Calculated properties

Calculations on the W-Fe compound WFe5 in P4/mmm, no. 123 with DFT (r2SCAN) yield an interband part of Im ε(ω) at a photon energy of 3 eV of 20 and an interband part of Im ε(ω) at a photon energy of 5 eV of 8.7. With DFT (r2SCAN), we obtain for the Mg-Au-Ga compound MgAu2Ga3 in Immm, no. 71 an interband part of Im ε(ω) at a photon energy of 3 eV of 14 and an interband part of Im ε(ω) at a photon energy of 5 eV of 4.0. With DFT (r2SCAN), we obtain for the Sc-Mg-Ag compound Sc5MgAg6 in Immm, no. 71 an interband part of Im ε(ω) at a photon energy of 3 eV of 7.7 and an interband part of Im ε(ω) at a photon energy of 5 eV of 5.2. With DFT (r2SCAN), we obtain for the Y-Pd-Au compound YPd4Au5 in C2/m, no. 12 an interband part of Im ε(ω) at a photon energy of 3 eV of 12 and an interband part of Im ε(ω) at a photon energy of 5 eV of 6.3. With DFT (r2SCAN), we obtain for the Ca-Zn compound Ca3Zn11 in Immm, no. 71 an interband part of Im ε(ω) at a photon energy of 0.5 eV of 106, an interband part of Im ε(ω) at a photon energy of 0.75 eV of 76, an interband part of Im ε(ω) at a photon energy of 1 eV of 48, an interband part of Im ε(ω) at a photon energy of 1.25 eV of 37, an interband part of Im ε(ω) at a photon energy of 1.5 eV of 30 and an interband part of Im ε(ω) at a photon energy of 2 eV of 17. Calculations on the Sr-Ca-Au compound SrCa2Au2 in Cmc21, no. 36 with DFT (r2SCAN) yield an interband part of Im ε(ω) at a photon energy of 3 eV of 2.4 and an interband part of Im ε(ω) at a photon energy of 5 eV of 4.1. With r2SCAN+rVV10, we obtain for Ca2YMgTe4 in P2/m an interband part of Im ε(ω) at a photon energy of 0.5 eV of 6.3, an interband part of Im ε(ω) at a photon energy of 0.75 eV of 3.6, an interband part of Im ε(ω) at a photon energy of 1 eV of 2.7, an interband part of Im ε(ω) at a photon energy of 1.25 eV of 1.5, an interband part of Im ε(ω) at a photon energy of 1.5 eV of 0.66 and an interband part of Im ε(ω) at a photon energy of 2 eV of 0.89. With DFT (r2SCAN), we obtain for hafnium vanadium boride (HfVB4) in Immm, no. 71 an interband part of Im ε(ω) at a photon energy of 3 eV of 14 and an interband part of Im ε(ω) at a photon energy of 5 eV of 11.